Q: What does DFT (r2SCAN) give for Ru$_{3}$Ir [Pmmn]?
A: The plasma frequency ω$_{p}$ is 7.76 eV, the r.m.s. Fermi speed is 6.41 ×10⁵ m/s, the electrical resistivity times electron MFP is 5.52 ×10⁻¹⁶ Ω m², the minimum unscreened plasma frequency is 7.52 eV, the largest intraband plasma frequency is 8.11 eV and the best-axis ρλ is 4.81 ×10⁻¹⁶ Ω m².

Task: estimate the DFT (r2SCAN) result for YPdCuSn [F$\bar{4}$3m].
Answer: plasma frequency ω$_{p}$ 4.62 eV, r.m.s. Fermi speed 6.92 ×10⁵ m/s and electrical resistivity times electron MFP 16.5 ×10⁻¹⁶ Ω m²

Task: estimate the DFT (r2SCAN) result for Ti$_{4}$Ta$_{2}$In [C2/m].
Answer: plasma frequency ω$_{p}$ 2.75 eV, r.m.s. Fermi speed 2.36 ×10⁵ m/s, electrical resistivity times electron MFP 16.9 ×10⁻¹⁶ Ω m², minimum unscreened plasma frequency 1.99 eV, largest intraband plasma frequency 3.30 eV and best-axis ρλ 12.8 ×10⁻¹⁶ Ω m²

Task: estimate the DFT (r2SCAN) result for Ta3Ga2 [P4/mbm].
Answer: plasma frequency ω$_{p}$ 3.90 eV, r.m.s. Fermi speed 5.74 ×10⁵ m/s, electrical resistivity times electron MFP 19.2 ×10⁻¹⁶ Ω m², minimum unscreened plasma frequency 3.24 eV, largest intraband plasma frequency 4.96 eV and best-axis ρλ 11.8 ×10⁻¹⁶ Ω m²

Task: estimate the DFT (r2SCAN) result for Li$_{6}$Eu$_{5}$Sn$_{9}$ [Cmcm].
Answer: plasma frequency ω$_{p}$ 1.60 eV, r.m.s. Fermi speed 2.77 ×10⁵ m/s, electrical resistivity times electron MFP 57.4 ×10⁻¹⁶ Ω m², minimum unscreened plasma frequency 0.81 eV, largest intraband plasma frequency 2.44 eV and best-axis ρλ 26.0 ×10⁻¹⁶ Ω m²

Q: What does DFT (r2SCAN) give for MoCr$_{2}$MnAl$_{2}$ [P4mm]?
A: The plasma frequency ω$_{p}$ is 2.43 eV, the r.m.s. Fermi speed is 2.62 ×10⁵ m/s, the electrical resistivity times electron MFP is 23.6 ×10⁻¹⁶ Ω m², the minimum unscreened plasma frequency is 1.36 eV, the largest intraband plasma frequency is 2.82 eV and the best-axis ρλ is 17.8 ×10⁻¹⁶ Ω m².

Task: estimate the DFT (r2SCAN) result for YPtAl$_{2}$ [Cmcm].
Answer: plasma frequency ω$_{p}$ 4.08 eV, r.m.s. Fermi speed 6.12 ×10⁵ m/s, electrical resistivity times electron MFP 19.1 ×10⁻¹⁶ Ω m², minimum unscreened plasma frequency 3.16 eV, largest intraband plasma frequency 5.07 eV and best-axis ρλ 12.6 ×10⁻¹⁶ Ω m²

Q: What does DFT (r2SCAN) give for Co$_{4}$GaS$_{8}$ [F$\bar{4}$3m]?
A: The plasma frequency ω$_{p}$ is 1.09 eV, the r.m.s. Fermi speed is 0.99 ×10⁵ m/s, the electrical resistivity times electron MFP is 44.9 ×10⁻¹⁶ Ω m² and the degree of spin polarization of the current is -89 %.